First-principles data

Crystal & Symmetry & System & Method & Remark & Result & experiment \\
\hline
ordered AlSb0.4P0.4As0.2 & C2 & - & DFT (r2SCAN) & doubtful: it includes the strain energy of another functional's geometry & mixing enthalpy with respect to I-4 Al5P4As and I-4 Al5Sb4As 30.66 meV atom⁻¹ & - \\
ordered Sn0.5Ge0.5P0.5As0.5 & Cm & neutral antisite Sn on the P sublattice, 36-atom cell, from the pure elements & MACE-MPA-0 (machine-learned potential) & - & energy of formation 0.30 eV & - \\
CsCl-type IrGa & Pm-3m & (110) surface, 6.5 Å film & DFT (PBE) & - & computed Eg 0.00 eV & - \\
Sn2GePb & P3m1 & - & DFT (PBEsol) & - & a 4.502 Å; c lattice constant 7.522 Å; mass density 6.506 g/cc; mean nearest-neighbour distance 2.754 Å; smallest interatomic separation 2.719 Å & - \\
In2AlP2Sb(010) & Imm2 & 10.7 Å film & DFT (LDA) & - & E_vac − E_VBM 4.81 eV & - \\
Ti3InO6 & R3 & - & SevenNet-0 (machine-learned potential) & - & cell volume per atom 11.5 Å³ per atom & - \\
ordered InP0.6As0.4(11-20) & R3m & 4.2 Å film & DFT (PBEsol) & - & conduction band minimum below the vacuum level 3.64 eV & - \\
ordered Al0.5Ga0.5BP2 & P3m1 & - & DFT (PBEsol) & - & a 3.488 Å; c lattice constant 11.90 Å & - \\
α-cristobalite SiO2 & P41212 & (001) surface, 5.3 Å film & BKS (force field) & - & surface formation energy 3.13 J/m² & SiO2 (phase not stated): mean surface energy 0.287 J/m² (surface free energy in vacuo) \\
BeNi & - & thin (110)-oriented layer, about 11 Å thick & PBE+SOC & - & electronic density of states near the Fermi level (within about 0.2 eV) 0.417 states/eV per atom & - \\
NbW2O8 & Amm2 & - & PET-OMat-S (machine-learned potential) & - & maximum phonon frequency at Γ (simulation cell) 867.7 1/cm & - \\
GaB4P5 & Cm & neutral antisite P on the B sublattice (site 4 of 4), 30-atom cell, from the pure elements & MACE-MPA-0 (machine-learned potential) & - & energy of formation 1.64 eV & - \\
CdI2-type rhodium ditelluride(10-10) & - & 16.9 Å film & DFT (PBEsol) & - & computed Eg 0.00 eV & bulk RhTe2 (phase not stated): band gap 0 eV (a metal, no gap) \\
ordered Sn0.5Ge0.5Bi2Te4 & C2/m & atomically thin sheet, 1 layer & rev-vdW-DF2 & - & cleaving energy 0.33 J/m² & - \\
ordered WS1.75Se0.25 & P3m1 & substitutional Fe on the W site (site 1 of 4), 1 in 16 & PBE+D3(BJ) & - & total spin magnetic moment of the cell 2 μ_B; max. atomic spin moment ms 1.752 μ_B & - \\
LiAuF6 (lithium hexafluoroaurate) & R-3 & substitutional Ag on the Au site, 1 in 4 & DFT (r2SCAN) & - & computed largest spacing between adjacent energy levels near the Fermi level 1.502 eV; computed energy gap between occupied and unoccupied states 1.502 eV & - \\